First-principles data

The band of the O-H stretch of hydrogen-bonded OH bonded to three La (one mode per cell) at the reacting site after the step O-H* + MoO2Cl2 → O-MoO2Cl* + HCl on hydroxylated h-La2O3(0001) (10.0 OH nm⁻²) (1.2 nm² cell) was studied in r2SCAN+rVV10 (remark: such values missed their lab check in r2SCAN+rVV10; one of several forms of this termination; the product may have lower forms; rough for a hydrogen-bonded group), where its 0→1 transition wavenumber (Morse oscillator estimate) equals 3550 1/cm.

Within r2SCAN+rVV10, the band of the O-H stretch of weakly hydrogen-bonded OH bonded to Si (the lower in wavenumber of 2 such; 2 modes per cell) at the reacting site before the step O-H* + Mo(NtBu)2(NMe2)2 → O-Mo(NtBu)2(NMe2)* + HNMe2 on α-cristobalite SiO2(101) with 4.9 single silanols per nm² (1.6 nm² cell) (remark: such values missed their lab check in r2SCAN+rVV10; rough for a hydrogen-bonded group) is found to have a 0→1 transition wavenumber (Morse oscillator estimate) of 3499 1/cm.

The band of the S-H stretch of hydrogen-bonded SH2 bonded to Zn (the higher in wavenumber of 2 such; one mode per cell) on zinc-blende ZnS(110) with 1 ML of H2S (one per surface Zn), one-third dissociated into SH and H (1.2 nm² cell) was studied in r2SCAN+rVV10 (remark: rough for a hydrogen-bonded group), where its 0→1 transition wavenumber (Morse oscillator estimate) equals 2079 1/cm.

Within r2SCAN+rVV10, the band of the O-H stretch of hydrogen-bonded OH bonded to two Hf (3 modes per cell) at the reacting site before the step N-H* + HfCl4 → N-HfCl3* + HCl on aminated monoclinic HfO2(001), with 3.8 bridging NH2 and 3.8 bridging OH per nm² (1.1 nm² cell) (remark: such values missed their lab check in r2SCAN+rVV10; rough for a hydrogen-bonded group) is found to have a 0→1 transition wavenumber (Morse oscillator estimate) of 2750 1/cm.